HSE06 run on C2H6NaO3PSe in P21/c finished: computed E_g (1L) = 4.86 eV
HSE06 run on orthorhombic AlGaSe3 in Cmc2_1 finished: computed E_g (1L) = 2.90 eV
HSE06 run on tetragonal lead fluoroiodide in P4/nmm finished: computed E_g (1L) = 3.20 eV
HSE06 run on orthorhombic gallium sesquisulfide in Cmc2_1 finished: computed E_g (1L) = 2.91 eV